Computed values

Crystal & Symmetry & Case & Method & Electron affinity χ [eV] \\
\hline
K2PaF7 & C2/c & (20-1) surface, ending in half a plane of F over F, from the bulk band edges & HSE06 & 3.4 \\
Al$_{2}$S$_{3}$ & I4$_{1}$/amd, #141 & (0 0 1) slab, terminated by 2 S, with 2 Al beneath, from the bulk band edges & HSE06 & 3.9 \\
HgCu$_{2}$SiSe$_{2}$S$_{2}$ & C2, #5 & (0 0 1) slab, terminated by half a plane of Hg, with Se beneath, from the bulk band edges & HSE06 & 4.2 \\
ZnCu$_{2}$SiSe$_{3}$S & Cm, #8 & (0 0 1) slab, terminated by half a plane of Cu, with 2 Se beneath, from the bulk band edges & HSE06 & 3.3 \\
HgMg$_{2}$Se$_{3}$ & Cc, #9 & (3 3 -1) slab, HgMg2Se3-terminated, with HgMg2Se3 beneath, from the bulk band edges & r2SCAN+rVV10 & 4.5 \\
V$_{2}$Cu$_{3}$O$_{8}$ & P2$_{1}$/c, #14 & (0 1 0) slab, terminated by O (out of CuO), with Cu (out of CuO), O, V, CuO$_{4}$, V, O and CuO beneath, from the bulk band edges & r2SCAN & 5.3 \\
AlAgTeS & Cc, #9 & (1 1 -1) slab, Ag-terminated, with S beneath, from the bulk band edges & HSE06 & 3.4 \\
Ga$_{4}$CdSb$_{4}$S & R3m, #160 & (11-20) slab, Ga4CdSb4S-terminated, with Ga4CdSb4S beneath, from the bulk band edges & HSE06 & 4.0 \\
GaScO$_{3}$ & P6$_{3}$cm, #185 & (11-20) slab, Ga$_{3}$O$_{5}$-terminated, with O beneath, from the bulk band edges & HSE06 & 2.5 \\
VSe & P63/mmc & (10-12) surface, ending in Se over 2 V, from the bulk band edges & HSE06 & 2.4 \\
BiTaO4 & Pnna & (101) surface, ending in Bi over O, from the bulk band edges & r2SCAN & 2.3 \\
Ni$_{4}$ZnO$_{5}$ & C2/m, #12 & (1 0 1) slab, Ni4ZnO5-terminated, with Ni4ZnO5 beneath, from the bulk band edges & r2SCAN+U & 2.2 \\